Crystal  Symmetry  Method  Result
AgSeO₃  P1̄  r²SCAN+rVV10  CB effective mass m<sub>n</sub>* within the layers 3.6 m0; electron effective mass for density of states calculations 4.5 m0; effective DOS N<sub>c</sub> (T = 300 K) 2.4e+20 per cm³; splitting between the lowest CB and the next like-spin CB 3.73 eV; hole eff. mass 4.2 m0; in-plane hole effective mass 3.9 m0
tetragonal HfPdAu  P4/nmm  DFT-r2SCAN  ρλ along the worst axis 23.8 ×10⁻¹⁶ Ω m²